{"formula": "short-circuited Ir/o-Hf0.5Zr0.5O2/Ir heterostructure (polar Pca2_1 phase, all layers (111)-oriented)", "case": "6 cation planes thick, ordered alloy, fcc Ir strained to fit the film, abrupt single-domain model, polarization counted from cubic fluorite, polarized from bottom to top, with one O vacancy just under cation plane 3 from the bottom (by its place in the cubic fluorite), on a site that is fourfold in the bulk, one per 45 Å², neutral cell", "xc": "r2SCAN+rVV10", "remark": "not checked against measurements; includes a local reversal of the film's polarization; includes a change in the film far from the defect", "energy of vacancy formation (uncorrected, O2 reservoir at 0 K) [eV]": 6.00}
{"formula": "polar Pca2_1 HfO2(111) slab between the (0001) faces of two ruthenium electrodes shorted together", "case": "6 cation planes thick, hcp Ru strained to fit the film, abrupt single-domain model, polarization counted from cubic fluorite, polarized from bottom to top, with one O vacancy just under cation plane 2 from the bottom (by its place in the cubic fluorite), on a site that is threefold in the bulk, one per 45 Å², neutral cell", "xc": "PBEsol on r2SCAN+rVV10 geometries", "remark": "not checked against measurements; includes a local reversal of the film's polarization; the defect may be spread over several sites; includes a slide or shear of the stack", "energy of vacancy formation (uncorrected, O2 reservoir at 0 K) [eV]": 4.88}
{"formula": "MFM capacitor at V = 0 (film: Pca21 Hf0.5Zr0.5O2 (001), both electrodes: TiN (111) with Ti termination)", "case": "8 cation planes thick, ordered alloy, rock-salt TiN strained to fit the film, abrupt single-domain model, polarization counted from cubic fluorite, polarized from bottom to top, with one O vacancy between cation planes 2 and 3 from the bottom, on a site that is threefold in the bulk, one per 79 Å², neutral cell", "xc": "r2SCAN+rVV10", "remark": "not checked against measurements; the film became distorted at an interface", "energy of vacancy formation (uncorrected, O2 reservoir at 0 K) [eV]": 6.82, "electrons transferred from defect to bottom-electrode atoms (Bader)": 0.05, "number of electrons donated by the defect to the top electrode's own atoms (Bader analysis)": -0.01}
{"formula": "wurtzite AlN(0001) capacitor with short-circuited W(110) electrodes", "case": "8 cation planes thick, bcc W strained to fit the film, abrupt single-domain model, polarized from bottom to top, with one N vacancy in the outermost layer at the bottom interface, one per 42 Å², neutral cell", "xc": "r2SCAN+rVV10", "remark": "not checked against measurements", "energy of vacancy formation (uncorrected, N2 reservoir at 0 K) [eV]": 3.14, "electrons transferred from defect to bottom-electrode atoms (Bader)": 0.86, "number of electrons donated by the defect to the top electrode's own atoms (Bader analysis)": 0.03}
{"formula": "short-circuited Pt/o-Hf0.5Zr0.5O2/Pt heterostructure (polar Pca2_1 phase, all layers (111)-oriented)", "case": "6 cation planes thick, ordered alloy, fcc Pt strained to fit the film, abrupt single-domain model, polarization counted from cubic fluorite, polarized from bottom to top, with one O vacancy just under cation plane 3 from the bottom (by its place in the cubic fluorite), on a site that is fourfold in the bulk, one per 45 Å², neutral cell", "xc": "PBEsol on r2SCAN+rVV10 geometries", "remark": "not checked against measurements; an electrode reconstructed; includes a local reversal of the film's polarization; includes a change in the film far from the defect; includes a slide or shear of the stack; includes the electrode's rearranging", "energy of vacancy formation (uncorrected, O2 reservoir at 0 K) [eV]": 3.62}
{"formula": "polar Pca2_1 ZrO2(111) slab between the (0001) faces of two ruthenium electrodes shorted together", "case": "6 cation planes thick, hcp Ru strained to fit the film, abrupt single-domain model, polarization counted from cubic fluorite, polarized from bottom to top, with one O vacancy just above cation plane 4 from the bottom (by its place in the cubic fluorite), on a site that is fourfold in the bulk, one per 46 Å², neutral cell", "xc": "RPBE on r2SCAN+rVV10 geometries", "remark": "not checked against measurements", "energy of vacancy formation (uncorrected, O2 reservoir at 0 K) [eV]": 5.36}